Relaxed structures from a DFT study of interstitial C near the interface of Al2O3 on 4H-SiC(0001)

They can include metastable forms and reference structures, such as a clean host or a free molecule. Learned potentials proposed many of the starting structures, and made any amorphous part.

A periodic cell (Al50C76H4O81Si75, charge +4), relaxed in r2SCAN:
286
Lattice="11.0974 0 0 -0.4268 11.0892 0 0.2194 0.2714 24.2736" pbc="T T T"
C 4.196 4.437 0.049
C 8.145 0.789 0.109
C 10.286 3.069 0.197
C 7.274 3.734 0.197
C 6.432 6.641 0.211
C 3.356 7.546 0.178
C 0.387 8.201 0.176
C 8.648 8.897 0.239
C 5.555 9.632 0.171
C 2.547 10.476 0.243
C 0.019 0.052 0.254
C 5.131 1.509 0.281
C 2.166 2.321 0.33
C 1.245 5.232 0.334
C 9.416 5.97 0.415
Si 4.626 6.198 0.546
Si 5.535 3.288 0.648
Si 6.454 0.273 0.776
Si 0.414 1.832 0.849
Si 8.575 2.507 0.76
Si 1.649 7.014 0.814
Si 6.839 8.392 0.777
Si 3.446 1.066 0.945
Si 2.575 4.045 0.939
Si 7.693 5.433 0.878
Si 3.883 9.211 0.861
Si 0.846 9.871 0.862
Si 8.945 10.681 0.856
Si 10.673 4.73 1.019
Si 9.885 7.686 0.973
C 4.528 6.217 2.499
C 5.304 3.611 2.566
C 6.437 0.347 2.717
C 8.623 2.512 2.716
C 1.691 6.982 2.74
C 6.874 8.403 2.703
C 3.872 9.191 2.748
C 8.991 10.639 2.749
C 3.458 1.054 2.8
C 0.465 1.766 2.752
C 2.535 3.997 2.804
C 5.178 5.013 2.787
C 7.872 5.441 2.788
C 9.861 7.698 2.834
C 0.896 9.913 2.758
C 10.755 4.727 2.857
Si 5.148 7.919 3.329
Si 1.736 0.535 3.407
Si 9.87 1.259 3.396
Si 3.781 2.777 3.433
Si 0.877 3.47 3.444
Si 9.11 4.202 3.431
Si 2.881 5.725 3.387
Si 8.166 7.196 3.425
Si 2.166 8.685 3.397
Si 10.288 9.422 3.413
Si 7.29 10.144 3.382
Si 4.322 10.902 3.406
Si 7.007 1.988 3.45
Si 0.031 6.472 3.455
Si 6.568 4.67 3.765
C 5.176 7.892 5.241
C 1.761 0.533 5.295
C 9.873 1.27 5.294
C 6.898 1.989 5.314
C 3.922 2.757 5.302
C 0.918 3.477 5.323
C 9.029 4.214 5.327
C 3.051 5.711 5.269
C 0.062 6.446 5.33
C 8.165 7.174 5.317
C 2.185 8.662 5.289
C 10.298 9.415 5.3
C 7.304 10.126 5.276
C 4.326 10.874 5.29
C 6.1 4.921 5.476
Si 6.455 0.249 5.933
Si 3.47 1.013 5.928
Si 0.484 1.755 5.945
Si 2.623 3.987 5.94
Si 4.755 6.194 5.925
Si 1.768 6.945 5.944
Si 9.877 7.692 5.939
Si 6.875 8.403 5.92
Si 3.894 9.14 5.914
Si 0.909 9.895 5.932
Si 9.012 10.634 5.926
Si 8.608 2.492 5.963
Si 5.62 3.196 6.008
Si 10.744 4.719 5.96
Si 7.809 5.47 6.038
C 6.452 0.264 7.808
C 3.474 1.019 7.806
C 0.49 1.753 7.823
C 8.584 2.495 7.836
C 2.629 3.978 7.819
C 10.733 4.712 7.837
C 4.758 6.19 7.812
C 1.772 6.924 7.824
C 9.878 7.685 7.811
C 6.876 8.405 7.805
C 3.899 9.142 7.806
C 0.918 9.882 7.811
C 9.013 10.635 7.806
C 5.616 3.222 7.859
C 7.77 5.463 7.877
Si 10.73 11.112 8.449
Si 8.145 0.763 8.461
Si 5.177 1.5 8.465
Si 2.2 2.252 8.461
Si 10.295 2.981 8.465
Si 7.32 3.748 8.506
Si 4.33 4.469 8.471
Si 1.343 5.204 8.475
Si 9.467 5.976 8.489
Si 6.46 6.689 8.481
Si 3.473 7.425 8.467
Si 0.485 8.16 8.462
Si 8.581 8.913 8.453
Si 5.597 9.633 8.47
Si 2.617 10.387 8.458
C 8.125 0.757 10.344
C 5.185 1.517 10.32
C 10.283 2.961 10.339
C 9.471 5.987 10.342
C 0.496 8.139 10.346
C 8.58 8.917 10.323
C 10.741 11.093 10.325
C 2.214 2.253 10.36
C 7.324 3.775 10.401
C 4.333 4.461 10.354
C 1.341 5.18 10.368
C 6.469 6.678 10.355
C 3.467 7.414 10.358
C 5.591 9.624 10.361
C 2.622 10.394 10.353
Si 0.498 1.731 10.933
Si 8.567 2.473 10.94
Si 9.016 10.631 10.941
Si 6.422 0.253 11.014
Si 3.501 1.025 10.989
Si 5.626 3.231 10.977
Si 2.635 3.97 10.983
Si 10.713 4.697 10.973
Si 4.773 6.185 10.986
Si 1.767 6.889 10.993
Si 9.882 7.698 11
Si 6.893 8.394 11.022
Si 3.892 9.128 10.989
Si 0.926 9.849 10.974
Si 7.805 5.514 11.076
H 0.538 1.689 12.403
O 10.58 4.676 12.547
H 4.746 6.169 12.472
O 6.183 0.29 12.623
O 3.629 1.107 12.649
O 8.426 2.425 12.58
O 5.587 3.166 12.629
O 2.755 3.989 12.647
O 1.839 6.848 12.642
O 9.758 7.895 12.633
O 6.913 8.274 12.611
O 3.767 9.228 12.625
O 0.903 9.652 12.604
O 9.078 10.735 12.561
O 8.012 5.704 12.689
Al 4.259 10.797 13.511
Al 3.935 2.849 13.637
Al 8.124 7.444 13.595
Al 9.363 4.128 13.705
Al 1.997 8.474 13.717
Al 10.195 9.438 13.733
Al 9.577 1.054 13.78
Al 6.897 2.38 13.8
Al 2.559 5.432 13.957
O 10.343 2.637 14.123
O 10.541 11.147 14.383
O 7.967 1.037 14.617
O 7.744 3.784 14.604
O 8.7 8.934 14.62
O 2.715 10.159 14.606
O 5.138 1.925 14.652
O 3.926 4.395 14.736
O 2.875 7.101 14.739
O 2.104 1.783 14.813
O 0.463 8.718 14.79
Al 1.149 11.148 14.877
Al 0.721 2.854 15.049
O 1.257 4.596 14.96
O 9.757 5.268 15.061
O 5.164 10.44 15.143
O 7.609 6.843 15.247
Al 7.911 5.158 15.746
Al 6.687 11.181 15.779
Al 0.132 5.533 15.986
Al 3.832 9.626 16.085
Al 8.14 8.402 16.225
Al 4.754 1.399 16.277
Al 4.448 4.43 16.419
Al 2.853 7.185 16.501
O 10.971 2.41 16.609
Al 0.385 8.626 16.616
O 0.616 10.748 16.599
O 6.243 4.414 16.743
O 0.996 6.901 16.673
O 4.535 8.019 16.815
O 6.412 1.387 16.903
O 2.316 8.91 16.872
O 7.372 10.027 16.903
O 3.478 11.141 17.036
O 4.069 2.809 17.135
O 9.704 8.474 17.137
O 8.869 5.069 17.321
O 3.266 5.559 17.27
Al 0.235 0.984 17.57
O 0.33 4.719 17.63
Al 6.861 2.97 17.667
Al 10.029 3.585 17.725
O 7.296 7.463 17.717
Al 1.917 10.493 17.856
O 8.533 2.62 18.059
Al 5.631 7.797 18.186
Al 8.647 6.492 18.349
O 1.843 1.162 18.39
Al 1.862 5.211 18.384
Al 3.285 2.171 18.573
O 0.56 9.11 18.594
O 9.675 11.222 18.556
Al 7.096 10.338 18.67
Al 9.875 9.104 18.931
O 5.527 9.502 18.879
O 10.629 2.611 19.202
O 2.383 3.606 19.204
O 6.175 3.472 19.337
Al 9.146 1.475 19.375
O 9.808 7.276 19.416
O 2.648 10.075 19.384
O 4.599 1.216 19.457
O 5.364 6.471 19.493
O 7.358 0.834 19.565
O 8.172 9.335 19.596
Al 4.286 10.499 19.635
O 1.66 6.479 19.656
O 8.136 5.525 19.765
Al 1.762 8.436 19.778
Al 6.475 5.127 19.91
Al 1.011 2.844 20.065
Al 5.945 2.041 20.401
O 3.388 8.175 20.526
Al 9.413 6.307 20.899
O 1.477 1.374 21.05
Al 4.398 6.91 20.983
O 10.178 9.691 20.993
O 9.604 1.181 21.192
O 0.66 4.188 21.152
Al 11.132 0.271 21.442
Al 1.462 5.839 21.374
Al 8.475 9.197 21.369
O 4.492 10.376 21.419
O 1.342 9.076 21.473
O 4.393 2.571 21.572
O 3.377 5.512 21.551
O 10.986 6.843 21.738
O 8.258 7.417 21.702
O 7.179 2.344 21.796
O 6.434 5.154 21.766
O 5.671 7.881 21.871
Al 2.996 9.377 21.939
O 9.229 4.699 22.017
O 7.243 10.366 21.966
Al 2.985 1.444 22.063
Al 8.238 0.948 22.341
Al 7.644 3.965 22.47
Al 3.851 4.07 22.503
Al 6.859 6.79 22.528
Al -0.043 8.546 22.463
Al 5.718 9.615 22.454
Al 10.826 4.196 22.683
O 2.699 10.978 23.011
O 2.553 2.798 23.14
O 3.427 8.117 23.066
O 9.299 9.129 23.138
O -0.15 11.323 23.136
O 1.209 5.244 23.19
H 5.318 1.741 23.458
H 9.702 6.296 23.601

A periodic cell (Al50C76H4O81Si75), relaxed in r2SCAN:
286
Lattice="11.0974 0 0 -0.4268 11.0892 0 0.2194 0.2714 24.2736" pbc="T T T"
C 8.165 0.774 0.113
C 3.366 7.527 0.143
C 10.316 3.062 0.214
C 7.313 3.719 0.207
C 4.281 4.436 0.166
C 6.493 6.627 0.194
C 0.407 8.195 0.2
C 8.658 8.893 0.244
C 5.567 9.605 0.16
C 0.039 0.076 0.28
C 5.164 1.5 0.305
C 2.563 10.475 0.252
C 2.204 2.333 0.361
C 1.276 5.225 0.368
C 9.448 5.958 0.426
Si 4.694 6.251 0.568
Si 6.473 0.239 0.791
Si 8.603 2.492 0.787
Si 5.614 3.252 0.833
Si 6.878 8.373 0.768
Si 8.986 10.659 0.845
Si 0.45 1.824 0.873
Si 7.723 5.413 0.897
Si 1.672 7.003 0.866
Si 3.888 9.198 0.85
Si 0.851 9.882 0.87
Si 3.476 1.066 0.968
Si 2.623 4.052 0.993
Si 9.89 7.68 0.986
Si 10.699 4.721 1.05
C 4.388 6.555 2.384
C 6.466 0.229 2.713
C 8.611 2.474 2.727
C 5.646 3.146 2.745
C 6.891 8.387 2.696
C 3.83 9.242 2.736
C 9.009 10.631 2.747
C 3.46 1.064 2.816
C 0.483 1.772 2.77
C 2.593 3.994 2.826
C 7.816 5.407 2.791
C 1.648 6.958 2.781
C 9.833 7.684 2.841
C 0.889 9.911 2.765
C 10.737 4.707 2.88
C 4.833 5.537 3.194
Si 5.146 8.037 3.295
Si 1.75 0.537 3.409
Si 9.873 1.258 3.391
Si 6.919 1.927 3.364
Si 3.917 2.796 3.436
Si 9.06 4.178 3.437
Si 2.986 5.739 3.412
Si 8.141 7.155 3.417
Si 2.142 8.663 3.398
Si 10.282 9.409 3.412
Si 7.313 10.11 3.371
Si 4.318 10.915 3.398
Si 0.913 3.477 3.45
Si 0.01 6.461 3.464
Si 6.303 4.71 3.555
C 5.164 7.902 5.216
C 1.761 0.529 5.301
C 9.874 1.26 5.294
C 6.894 1.973 5.279
C 3.915 2.761 5.321
C 0.917 3.475 5.331
C 9.03 4.199 5.328
C 3.008 5.732 5.323
C 0.039 6.441 5.342
C 8.152 7.165 5.31
C 2.175 8.661 5.297
C 10.295 9.406 5.303
C 7.308 10.114 5.273
C 4.323 10.874 5.289
C 6.101 4.909 5.402
Si 6.459 0.255 5.916
Si 3.47 1.023 5.922
Si 0.483 1.753 5.937
Si 8.591 2.478 5.935
Si 2.621 3.993 5.936
Si 4.751 6.175 5.898
Si 9.861 7.68 5.936
Si 6.868 8.394 5.908
Si 3.887 9.141 5.905
Si 0.906 9.892 5.929
Si 9.011 10.626 5.92
Si 5.628 3.201 5.965
Si 10.734 4.707 5.954
Si 7.779 5.444 5.984
Si 1.745 6.944 5.956
C 6.449 0.261 7.803
C 3.47 1.018 7.808
C 0.485 1.751 7.822
C 8.58 2.488 7.824
C 5.62 3.225 7.838
C 2.624 3.978 7.824
C 10.729 4.709 7.837
C 7.762 5.459 7.848
C 4.759 6.194 7.802
C 1.757 6.932 7.839
C 9.867 7.683 7.814
C 6.868 8.403 7.802
C 3.893 9.144 7.806
C 0.911 9.882 7.815
C 9.008 10.631 7.805
Si 8.143 0.759 8.445
Si 5.18 1.502 8.442
Si 2.198 2.251 8.45
Si 10.292 2.976 8.448
Si 4.335 4.468 8.444
Si 8.576 8.905 8.442
Si 2.614 10.386 8.448
Si 10.725 11.108 8.438
Si 7.324 3.745 8.476
Si 1.34 5.201 8.465
Si 9.459 5.964 8.469
Si 6.465 6.679 8.463
Si 3.471 7.421 8.451
Si 0.476 8.158 8.461
Si 5.597 9.629 8.459
C 8.119 0.757 10.34
C 5.18 1.522 10.31
C 10.276 2.966 10.332
C 4.333 4.465 10.341
C 9.469 5.982 10.335
C 8.573 8.915 10.322
C 10.728 11.095 10.322
C 2.203 2.257 10.362
C 7.328 3.772 10.387
C 1.337 5.184 10.369
C 6.471 6.677 10.352
C 3.461 7.418 10.354
C 0.485 8.145 10.355
C 5.586 9.627 10.367
C 2.613 10.4 10.357
Si 0.48 1.739 10.911
Si 8.557 2.478 10.908
Si 5.625 3.242 10.931
Si 8.997 10.634 10.914
Si 6.406 0.265 10.988
Si 3.491 1.041 10.966
Si 2.629 3.981 10.953
Si 10.702 4.708 10.955
Si 7.796 5.517 11.046
Si 4.766 6.195 10.955
Si 1.756 6.899 10.97
Si 9.862 7.705 10.974
Si 6.874 8.398 11.004
Si 3.878 9.14 10.963
Si 0.909 9.864 10.956
H 0.511 1.69 12.386
H 4.729 6.17 12.447
O 10.605 4.663 12.539
O 9.071 10.727 12.549
O 6.178 0.31 12.617
O 3.631 1.134 12.645
O 8.429 2.419 12.569
O 5.607 3.181 12.603
O 2.772 4.003 12.635
O 1.836 6.857 12.636
O 9.749 7.891 12.627
O 6.91 8.264 12.603
O 3.746 9.233 12.618
O 0.889 9.678 12.602
O 8.025 5.677 12.681
Al 4.246 10.809 13.479
Al 4.003 2.897 13.572
Al 8.122 7.428 13.567
Al 9.56 1.062 13.745
Al 9.353 4.141 13.661
Al 2.005 8.487 13.68
Al 10.166 9.444 13.696
Al 6.905 2.373 13.766
Al 2.55 5.436 13.925
O 10.318 2.641 14.131
O 10.488 11.141 14.4
O 7.959 1.035 14.61
O 5.141 1.959 14.645
O 7.739 3.779 14.597
O 8.695 8.918 14.618
O 2.712 10.153 14.602
O 3.932 4.409 14.726
O 2.872 7.1 14.732
O 0.465 8.76 14.78
O 2.041 1.716 14.864
Al 1.102 11.087 14.862
Al 0.701 2.831 15.044
O 1.262 4.577 14.958
O 9.758 5.261 15.048
O 5.151 10.458 15.135
O 7.608 6.832 15.239
Al 7.928 5.15 15.731
Al 6.677 11.188 15.776
Al 0.134 5.518 15.975
Al 3.822 9.627 16.07
Al 8.135 8.396 16.22
Al 4.735 1.401 16.254
Al 4.437 4.421 16.412
Al 2.839 7.182 16.49
O 10.95 2.417 16.621
O 0.977 6.908 16.641
Al 0.366 8.635 16.607
O 0.586 10.705 16.604
O 6.229 4.402 16.751
O 4.53 8.014 16.818
O 6.394 1.391 16.896
O 2.313 8.905 16.865
O 7.361 10.025 16.894
O 3.469 11.139 17.025
O 4.048 2.803 17.132
O 9.692 8.471 17.147
O 8.877 5.08 17.312
O 3.251 5.555 17.268
Al 0.222 0.97 17.546
O 0.335 4.725 17.632
Al 6.842 2.963 17.685
Al 10.026 3.591 17.74
O 7.28 7.456 17.713
Al 1.911 10.481 17.849
O 8.521 2.638 18.071
Al 5.618 7.793 18.205
O 1.833 1.144 18.356
Al 1.866 5.198 18.406
Al 8.638 6.494 18.353
O 9.648 11.244 18.528
Al 3.269 2.151 18.575
O 0.566 9.088 18.595
Al 7.108 10.332 18.673
O 5.526 9.505 18.869
Al 9.885 9.096 18.971
O 10.618 2.639 19.222
O 2.371 3.59 19.202
O 6.157 3.474 19.348
Al 9.139 1.481 19.388
O 9.819 7.254 19.413
O 2.649 10.078 19.375
O 7.358 0.83 19.545
O 4.594 1.216 19.46
O 5.355 6.476 19.519
O 8.167 9.312 19.596
Al 4.289 10.496 19.646
O 1.679 6.459 19.681
O 8.13 5.516 19.756
Al 1.763 8.435 19.799
Al 6.468 5.128 19.937
Al 0.998 2.86 20.097
Al 5.917 2.059 20.442
O 3.396 8.18 20.511
Al 9.427 6.294 20.911
O 10.185 9.726 20.92
O 1.501 1.388 21.026
Al 4.391 6.926 21.045
O 9.607 1.182 21.189
O 0.664 4.198 21.177
Al 1.488 5.83 21.428
Al 8.509 9.198 21.391
O 4.514 10.36 21.413
Al 11.143 0.277 21.471
O 1.337 9.088 21.476
O 4.416 2.577 21.589
O 3.411 5.497 21.602
O 11.005 6.85 21.733
O 8.263 7.41 21.674
O 7.196 2.343 21.787
O 6.445 5.145 21.774
O 5.69 7.878 21.884
O 9.241 4.698 22.01
Al 2.993 9.398 21.959
O 7.261 10.368 21.953
Al 2.972 1.471 22.102
Al 8.256 0.949 22.372
Al 7.655 3.958 22.513
Al 6.888 6.785 22.54
Al -0.01 8.524 22.527
Al 5.743 9.614 22.466
Al 3.933 4.078 22.604
Al 10.836 4.206 22.729
O 3.386 8.08 23.023
O 2.724 10.989 22.998
O 0.358 0.338 23.127
O 9.354 9.137 23.1
O 2.59 2.838 23.158
O 1.217 5.262 23.212
H 5.357 1.759 23.485
H 9.726 6.281 23.612

A periodic cell (Al50C76H4O81Si75, charge +2), relaxed in r2SCAN:
286
Lattice="11.0974 0 0 -0.4268 11.0892 0 0.2194 0.2714 24.2736" pbc="T T T"
Si 4.762 6.475 0.007
C 8.169 0.775 0.12
C 6.59 6.681 0.061
C 5.577 9.618 0.145
C 10.309 3.056 0.21
C 7.286 3.721 0.217
C 0.415 8.18 0.208
C 8.681 8.897 0.24
C 2.567 10.489 0.228
C 0.054 0.061 0.274
C 5.161 1.51 0.323
C 2.229 2.345 0.39
C 1.273 5.211 0.374
C 9.44 5.948 0.439
C 4.322 4.532 0.572
Si 6.485 0.24 0.805
Si 8.597 2.483 0.799
Si 1.685 6.988 0.835
Si 6.905 8.407 0.757
Si 3.902 9.213 0.828
Si 0.443 1.811 0.866
Si 7.711 5.417 0.899
Si 0.865 9.868 0.872
Si 8.996 10.659 0.856
Si 3.48 1.047 0.987
Si 5.669 3.185 0.954
Si 9.899 7.67 0.991
Si 2.527 4.019 1.113
Si 10.677 4.705 1.062
C 4.545 5.67 1.519
C 6.458 0.222 2.722
C 8.584 2.464 2.732
C 6.88 8.353 2.684
C 3.872 9.108 2.718
C 3.459 0.986 2.826
C 0.472 1.736 2.767
C 5.604 3.162 2.82
C 7.688 5.411 2.794
C 1.763 6.895 2.763
C 9.865 7.649 2.843
C 0.907 9.865 2.765
C 9.002 10.602 2.752
C 2.569 3.936 2.921
C 10.699 4.683 2.89
C 4.712 6.009 2.87
Si 1.739 0.491 3.426
Si 9.852 1.235 3.402
Si 6.898 1.926 3.411
Si 8.979 4.175 3.449
Si 8.144 7.14 3.42
Si 5.168 7.87 3.36
Si 2.173 8.627 3.409
Si 10.287 9.383 3.424
Si 7.3 10.085 3.38
Si 4.333 10.827 3.407
Si 3.894 2.695 3.486
Si 0.857 3.427 3.504
Si 6.059 4.831 3.521
Si 2.944 5.643 3.536
Si 0.043 6.423 3.468
C 1.747 0.496 5.311
C 9.858 1.238 5.299
C 6.878 1.954 5.304
C 8.995 4.185 5.33
C 0.049 6.413 5.342
C 8.146 7.146 5.307
C 5.163 7.872 5.264
C 2.179 8.624 5.301
C 10.29 9.38 5.307
C 7.297 10.089 5.278
C 4.315 10.832 5.294
C 3.892 2.709 5.351
C 0.889 3.442 5.363
C 6.026 4.914 5.365
C 3.019 5.673 5.376
Si 6.45 0.228 5.935
Si 3.458 0.974 5.949
Si 9.856 7.655 5.945
Si 6.868 8.375 5.935
Si 3.887 9.111 5.936
Si 0.899 9.858 5.945
Si 9.001 10.601 5.932
Si 0.464 1.715 5.965
Si 8.575 2.459 5.955
Si 5.607 3.185 5.976
Si 2.6 3.931 5.988
Si 10.706 4.685 5.973
Si 7.735 5.428 5.972
Si 4.744 6.164 5.969
Si 1.742 6.917 5.984
C 6.439 0.238 7.814
C 3.461 0.987 7.825
C 0.475 1.722 7.838
C 8.57 2.468 7.834
C 5.608 3.21 7.843
C 10.713 4.688 7.845
C 7.737 5.438 7.837
C 4.745 6.172 7.842
C 9.859 7.659 7.817
C 6.863 8.382 7.819
C 3.884 9.119 7.826
C 0.904 9.853 7.825
C 8.999 10.608 7.811
C 2.61 3.945 7.853
C 1.752 6.904 7.852
Si 8.135 0.738 8.46
Si 5.172 1.481 8.457
Si 2.187 2.218 8.477
Si 10.281 2.953 8.464
Si 7.313 3.727 8.487
Si 4.323 4.443 8.474
Si 1.325 5.176 8.486
Si 9.439 5.942 8.474
Si 6.458 6.659 8.489
Si 3.461 7.402 8.484
Si 0.467 8.132 8.476
Si 8.571 8.884 8.458
Si 5.589 9.608 8.481
Si 2.606 10.359 8.473
Si 10.716 11.081 8.454
C 5.173 1.506 10.321
C 10.269 2.949 10.342
C 9.457 5.965 10.337
C 8.568 8.899 10.334
C 10.722 11.075 10.331
C 8.113 0.741 10.352
C 2.194 2.235 10.38
C 7.32 3.758 10.392
C 4.324 4.446 10.359
C 1.33 5.166 10.379
C 6.464 6.659 10.371
C 3.453 7.401 10.377
C 0.48 8.124 10.364
C 5.577 9.607 10.383
C 2.607 10.38 10.374
Si 0.47 1.719 10.926
Si 8.549 2.465 10.92
Si 5.619 3.226 10.946
Si 8.992 10.62 10.931
Si 6.4 0.247 11.003
Si 3.486 1.024 10.986
Si 2.62 3.962 10.972
Si 10.695 4.694 10.962
Si 4.76 6.176 10.977
Si 1.748 6.88 10.989
Si 9.856 7.688 10.985
Si 6.869 8.384 11.019
Si 3.869 9.122 10.987
Si 0.902 9.846 10.967
Si 7.791 5.501 11.062
H 0.497 1.668 12.4
O 10.612 4.667 12.545
H 4.724 6.151 12.468
O 6.17 0.283 12.627
O 8.427 2.423 12.577
O 5.606 3.175 12.614
O 2.763 3.993 12.649
O 9.754 7.883 12.635
O 6.908 8.257 12.617
O 3.726 9.222 12.643
O 0.882 9.664 12.613
O 9.082 10.729 12.562
O 3.63 1.123 12.661
O 8.032 5.667 12.694
O 1.836 6.843 12.652
Al 4.241 10.806 13.492
Al 3.996 2.9 13.593
Al 8.134 7.438 13.575
Al 9.358 4.158 13.668
Al 2.015 8.488 13.689
Al 10.19 9.452 13.7
Al 9.572 1.073 13.751
Al 6.912 2.397 13.782
Al 2.558 5.452 13.925
O 10.325 2.655 14.137
O 10.511 11.154 14.408
O 7.968 1.053 14.613
O 7.751 3.793 14.615
O 8.712 8.937 14.615
O 2.717 10.177 14.633
O 5.153 1.984 14.664
O 3.938 4.431 14.725
O 2.878 7.121 14.742
O 0.48 8.754 14.795
O 2.065 1.755 14.868
Al 1.123 11.129 14.868
Al 0.712 2.863 15.038
O 1.272 4.605 14.966
O 9.768 5.285 15.056
O 7.62 6.856 15.249
O 5.142 10.498 15.162
Al 7.938 5.175 15.73
Al 6.687 11.207 15.771
Al 0.148 5.551 15.974
Al 3.824 9.655 16.094
Al 8.155 8.422 16.21
Al 4.749 1.407 16.264
Al 4.45 4.443 16.404
Al 2.863 7.204 16.495
O 10.968 2.448 16.623
Al 0.39 8.655 16.609
O 0.62 10.742 16.614
O 6.239 4.435 16.75
O 1.003 6.926 16.677
O 4.551 8.041 16.803
O 6.408 1.401 16.912
O 2.337 8.926 16.919
O 7.38 10.05 16.888
O 4.062 2.824 17.129
O 9.712 8.502 17.144
O 3.493 11.157 17.095
O 8.878 5.097 17.318
O 3.274 5.582 17.279
Al 0.236 0.999 17.532
Al 6.868 2.989 17.648
O 0.337 4.753 17.637
Al 10.033 3.618 17.73
O 7.308 7.489 17.719
Al 1.91 10.515 17.893
O 8.538 2.647 18.055
Al 5.645 7.835 18.173
Al 8.671 6.527 18.336
O 1.825 1.199 18.389
Al 1.868 5.238 18.389
O 9.672 11.277 18.535
Al 3.275 2.201 18.569
O 0.578 9.134 18.595
Al 7.118 10.375 18.652
Al 9.892 9.144 18.944
O 5.536 9.547 18.852
O 10.613 2.688 19.24
O 2.389 3.642 19.216
O 6.2 3.494 19.328
Al 9.162 1.518 19.383
O 9.857 7.289 19.396
O 4.598 1.287 19.487
O 5.39 6.501 19.501
O 2.623 10.182 19.466
O 7.368 0.866 19.562
O 8.182 9.365 19.579
Al 4.298 10.566 19.59
O 1.689 6.474 19.705
O 8.162 5.545 19.754
Al 1.749 8.437 19.775
Al 6.501 5.141 19.891
Al 1.009 2.898 20.081
Al 5.99 2.072 20.4
O 3.416 8.227 20.418
Al 9.456 6.327 20.876
Al 4.387 6.963 20.949
O 10.194 9.77 20.928
O 1.518 1.47 21.089
O 9.628 1.22 21.203
O 0.663 4.226 21.187
Al 1.461 5.862 21.437
O 1.321 9.091 21.434
Al 8.53 9.25 21.361
O 4.543 10.417 21.374
Al 11.166 0.318 21.466
O 4.467 2.68 21.607
O 8.271 7.468 21.568
O 3.433 5.58 21.666
O 7.211 2.356 21.797
O 6.438 5.151 21.758
O 11 6.861 21.758
Al 2.973 9.524 21.819
O 5.624 7.88 21.928
O 9.224 4.733 22.032
O 7.275 10.39 21.955
Al 3.027 1.56 22.098
Al 8.276 0.968 22.37
Al 6.943 6.812 22.416
Al 5.742 9.664 22.439
Al 7.652 3.965 22.51
Al -0.006 8.563 22.517
Al 3.975 4.149 22.574
Al 10.817 4.216 22.721
O 3.22 8.251 22.955
O 2.739 11.067 22.981
O 9.345 9.097 23.103
O -0.085 11.313 23.129
O 2.716 2.927 23.222
O 1.223 5.239 23.231
H 5.385 1.798 23.503
H 9.701 6.266 23.624
C 3.535 7.877 24.259
